formula  symmetry  system  method  remark  result
extra Ag atom in H-free amorphous silicon oxycarbide with 9% C  -  q = 0, ensemble mean over amorphous models, lowest-energy site in each  DFT (r2SCAN)  this method missed its lab check; the glass is a bond-switching model  nearest-neighbour distance from Ag 2.79 Å
Ge  Fd-3m  interstitial Ag at the Lomer edge dislocation, Burgers vector 1/2⟨110⟩, line along ⟨110⟩, glide plane (001), core structure: 5/7 ring, one defect per 16.1 Å of line  DFT (r2SCAN)  the crystal between the cell's cores is strongly sheared  shortest bond length of Ag at the dislocation core in the +1 charge state 2.62 Å; Löwdin atomic charge of Ag at the dislocation core (defect charge state +1) 0.70 e; distance from the dislocation core center to the most stable site, q = +1 0.5 Å; excess Voronoi volume, in the undecorated dislocation core, of the lowest-energy site for defect charge +1 9.5 %
an extra Ag atom in amorphous AlN  -  charge 0, mean over cells' lowest sites  DFT (r2SCAN)  this method missed its lab check; a learned potential made the glass; charge or spin leaves the guest in some cells  nearest-neighbour distance from Ag 2.27 Å